## an O vacancy with added Se near the interface of amorphous Al2O3 on amorphous InGaZnO4, 0.6 Å into the amorphous Al2O3 from interface 1
HSE06 results
remark: one site in one model; includes a wider rearrangement of the stack; not checked against measurements
E_bind of Se (isolated-atom reference, positive = stable against loss of the atom), same charge 0 with and without the atom: 4.12 eV